Computed values

Ba₂SrAg₂ (P4/mbm), neutral silver vacancy, 30-atom supercell, referenced to the pure elements; HSE06 (remark: doubtful: it includes the strain energy of another functional's geometry); defect formation enthalpy ΔHf: 0.73 eV
GaAl₂As₃(112̄0) slab (P3m1), 6.0-Å-thick slab; PBEsol; valence band maximum below the vacuum level: 5.27 eV
thortveitite-type In₂Ge₂O₇ (C2/m), germanium-site bismuth, 1-in-6 replacement; AM05; net magnetic moment of the simulation cell (spin only): 0.925 μ_B; maximum spin magnetic moment on a single atom: 0.195 μ_B
Sc3SiSe2 (Immm), (100) surface, 7.6 Å film; r²SCAN+D3(BJ)-ATM+SOC (remark: doubtful: it includes the strain energy of another functional's geometry); specific surface energy: 1.41 J/m2
β-SrCN₂(101̄0) slab, 3.4-Å-thick slab; HISS; electron affinity χ: 2.28 eV
LaYO₃ (P6̄m2), neutral lanthanum vacancy, supercell size: 30 atoms; LAK; net magnetic moment of the simulation cell (spin only): 3 μ_B; maximum spin magnetic moment on a single atom: 0.230 μ_B
BaTeSe₂(001) slab (C2/c), 3.6-Å-thick slab; PBEsol; electron affinity χ: 3.44 eV
YNbSn (P4/nmm), neutral niobium-on-yttrium antisite defect, supercell size: 24 atoms; LDA; DOS within ~0.4 eV of EF: 0.815 states/eV per atom
Nb₃MoCN₂(100) slab (Immm), 10.9-Å-thick slab; PBEsol; specific surface energy: 1.86 J/m2
Ru₆CoCuAl₈ (P4/mmm), neutral ruthenium vacancy (site 4 of 4), 32-atom supercell, referenced to the pure elements; HSE06 (remark: doubtful: it includes the strain energy of another functional's geometry); defect formation enthalpy ΔHf: 1.48 eV
PbCd3Se2Te2 (Cm); rev-vdW-DF2; theoretical max. energy gap near EF: 0.782 eV; theoretical energy of the lowest unoccupied state relative to the highest occupied state: 0.782 eV
Rh₄Zn₃Sb(100) slab (I4/mmm), 8.6-Å-thick slab; HSE06 (remark: doubtful: it includes the strain energy of another functional's geometry); specific surface energy: 1.59 J/m2
Ca₂ZnNAs (P2₁/m); PET-MAD-S 1.6 (machine-learned potential); bulk modulus B: 63 GPa
Ba4BiSe2 (I41/amd), neutral Bi vacancy, 28-atom cell, from the pure elements; HSE06 (remark: doubtful: it includes the strain energy of another functional's geometry); defect formation enthalpy ΔHf: 3.64 eV
BeCd4Te5 (Imm2), neutral Te vacancy (next to 1 Be), 30-atom cell; r2SCAN (remark: doubtful: the result may have an error that comes from the set-up or the analysis); avg. 1NN radial relaxation around the defect (+ outward, − inward): 0.629 Å
Ta₂WMo₂ (Fmm2); PET-MAD-S 1.6 (machine-learned potential); bulk modulus B: 181 GPa
InAlBi₂(110) slab (I4̄2d), 9.3-Å-thick slab; PBEsol; electron affinity χ: 3.80 eV
PdAu3Cu3Sn5 (Cm), neutral Sn vacancy (site 1 of 5), 36-atom cell; HSE12s (remark: doubtful: a label or description may not fit the structure that was computed); DOS within ~0.4 eV of EF: 0.348 states/eV per atom
KCrOsO₆(112̄0) slab (P312), 5.1-Å-thick slab; HSEsol (remark: not the ground state); theoretical band gap: 2.98 eV
ZrTi₂NiSi₄ (Pm), zirconium-site vanadium, 1-in-4 replacement; r2SCAN; lattice parameter along the a axis: 5.022 Å; lattice parameter b: 3.721 Å; lattice parameter c: 6.280 Å; mean dopant-site bond length (CN = 14): 2.897 Å; volume change per atom: -1.788 %
Zr₃SSe₄Te (P3m1), neutral tellurium vacancy, 36-atom supercell, referenced to the pure elements; PET-MAD-S 1.6 (machine-learned potential) (remark: doubtful: it includes the strain energy of another functional's geometry); defect formation enthalpy ΔHf: 2.51 eV
Pd₂CuIn₄ (R3̄m); HSE06 (remark: doubtful: it includes the strain energy of another functional's geometry); ΔHf: -0.36 eV atom⁻¹
TiMnO₄(100) slab (I4̄m2), 7.4-Å-thick slab; vdW-DF-C09; net magnetization: 0.50 μB/atom
V2W (Fd-3m), neutral W vacancy, 24-atom cell; r2SCAN; DOS within ~0.4 eV of EF: 0.845 states/eV per atom